r²SCAN predicts that La5Ge2As [I4/mcm] has a Bader partial charge averaged over La sites of 1.04 e, a Bader partial charge averaged over Ge sites of -1.66 e and a Bader partial charge averaged over As sites of -1.85 e.

r²SCAN predicts that GaAl3 [Pmmm, no. 47] has a Ga 4s PDOS at E_F (states/eV/Ga atom) of 0.13, a Ga 4p PDOS at E_F (states/eV/Ga atom) of 0.22 and an Al 3p PDOS at E_F (states/eV/Al atom) of 0.23.

r²SCAN gives La4Ge3Si [Pmm2] a magnetisation μ_0M of 0.001 T and a degree of spin polarisation at the Fermi energy of 0.0 %.

HSE gives pyrochlore Eu2Pt2O7 a calculated smallest direct band-gap energy E_g,dir of 2.52 eV.

r²SCAN gives NbCo4Ga [F-43m] a density of states at the Fermi level of 0.89 per eV per atom.

r2SCAN+U gives K2U(PO4)2 [P-3, no. 147] a mean atomic volume of 17.0 Å^3/atom.

r2SCAN+U gives CaNp4O12 [C2/m, no. 12] an electric field gradient V_zz at Ca of 2.77 ×10²¹ V/m², a Ca quadrupolar asymmetry parameter η_Q of 0.50, a magnitude of C_Q(Ca) of 2.73 MHz and a highest nuclear quadrupole resonance frequency of calcium of 0.569 MHz.

r²SCAN predicts that ScZrCSe [P63mc] has an unscreened Drude plasma energy of 3.58 eV, a lowest principal unscreened plasma frequency of 1.16 eV, a lowest-energy plasmon of 1.07 eV, a width of the transparency window above the plasmon of 0.00 eV, a solar absorptivity of the opaque material of 59 % and a fraction of daylight transmitted by a 10-nm-thick film of 35 %.

r²SCAN gives LaScGa2Al2 [P-3m1] a d_NN(Ga–Al) of 2.56 Å, a d_NN(Sc–Al) of 2.98 Å and a d_NN(La–Ga) of 3.31 Å.

r²SCAN predicts that Nb2Ni2Sn [P4_2/mnm, no. 136] has a site-resolved magnetic moment (Ni) of 0.10 Bohr magnetons.

r²SCAN predicts that Y3AlN [Cmcm, no. 63] has an enthalpy of formation of -0.96 eV atom⁻¹.

r2SCAN+rVV10 predicts that C6H6NBr [P2_1/m, no. 11] has a band gap pressure coefficient of -86.0 meV/GPa, a calculated ∂E_g/∂(ln V) of 0.90 eV, a calculated slope of the minimum direct gap vs. ln(V/V_0) of 0.52 eV and a K of 10.5 GPa.

r²SCAN predicts that Li2PrIrH8 [P-3m1] has a d_NN(Ir–H) of 1.66 Å, a d_NN(Li–H) of 2.06 Å and a d_NN(Pr–H) of 2.52 Å.

HSE predicts that Fr3Sb [Fm-3m, no. 225] has a calculated band gap E_g of 0.65 eV.

r²SCAN predicts that Ca2MgPt3Ge4 [P-4m2, no. 115] has an imaginary part of the interband dielectric function at 0.5 eV of 59, an imaginary part of the interband dielectric function at 0.75 eV of 37, an imaginary part of the interband dielectric function at 1 eV of 21, an imaginary part of the interband dielectric function at 1.25 eV of 18, an imaginary part of the interband dielectric function at 1.5 eV of 15 and an imaginary part of the interband dielectric function at 2 eV of 10.

r2SCAN+U predicts that CsFeTi2O6 [C2/c] has a mean atomic volume of 16.7 Å^3/atom.

r²SCAN gives TiV2Pd [Ama2] a d_NN(V–V) of 2.42 Å, a d_NN(Ti–V) of 2.46 Å and a d_NN(Ti–Pd) of 2.70 Å.

r²SCAN gives SrAlRuO6 [P312, no. 149] a m_n* parallel to the (001) plane of 2.7 m_0 and an effective mass of electrons along the crystallographic c axis of 16 m_0.

r²SCAN gives Na4PaO5 [I4/m] an imaginary part of the interband dielectric function at 3 eV of 1.4 and an imaginary part of the interband dielectric function at 5 eV of 1.7.

HSE predicts that KCeCr2O8 [P-3m1, no. 164] has a calculated band gap E_g of 1.93 eV.

r²SCAN gives L12 YPt3 [Pm-3m, no. 221] a Fermi-level DOS including spin-orbit effects of 0.76 per eV per atom and a cohesive energy with SOC of 5.89 eV atom⁻¹.

r²SCAN gives Ni4PdPt [Pmmm, no. 47] a L* of 87, an a* (CIELAB colour) of 0.00, a yellowness (b*) of 2 and a chroma (C*_ab) of 2.

r²SCAN gives Pd6BP [R-3, no. 148] a mean atomic volume of 14.4 Å^3/atom.

r²SCAN gives Sr2NiGa3Ge4 [P-4m2, no. 115] an absorption cross section per particle volume (C_abs/V) for a small sphere immersed in water, 400 to 700 nm of 15 μm²/μm³ and an absorption cross section per particle volume (C_abs/V) for a small sphere immersed in water, 700 to 1350 nm of 4.3 μm²/μm³.

r2SCAN+U+rVV10 shifted to the HSE06 gap predicts that WTeCl9 [P-1] has a calculated absorption edge offset above E_g of 0.23 eV, a photon energy at which the direct absorption coefficient reaches 10 μm⁻¹ of 2.79 eV, an absorption coefficient at 589 nm from direct transitions of 0.00 per μm and an ideal solar cell efficiency for a 0.5 μm thick absorber with direct absorption only of 17.0 %.

r2SCAN+rVV10 gives LaAgP2Se6 [P-31c] an occupation n_4p per Se atom of 4.5 and a Se 4p-band center vs. VBM (occupied states) of -2.38 eV.

r2SCAN+rVV10 gives Rb3Ag3P2 [R-3m, no. 166] an enthalpy of formation of -0.38 eV atom⁻¹.

r2SCAN+rVV10 predicts that hafnium tritelluride [Cmcm, no. 63] has a d_NN(Te–Te) of 2.83 Å and a d_NN(Hf–Te) of 2.94 Å.

r2SCAN+rVV10 predicts that C18H32CdN6O8 [C2] has a conduction-band effective mass of 7.70 m_0.

r²SCAN predicts that La2NbIr4Si3 [P-4m2, no. 115] has a site-resolved magnetic moment (Nb) of 0.11 Bohr magnetons.

r2SCAN+rVV10 shifted to the HSE06 gap gives Ag3TaS4 [P-43m] a n(0) of 2.27, a high-frequency dielectric constant of 5.14, a refractive index n (λ = 589 nm) of 2.40, a constringence of 12, a photon energy at which the direct absorption coefficient reaches 1 μm⁻¹ of 3.30 eV and a calculated absorption edge offset above E_g of 0.53 eV.

HSE gives AcBeGeH [P3m1, no. 156] a calculated band gap E_g of 0.97 eV.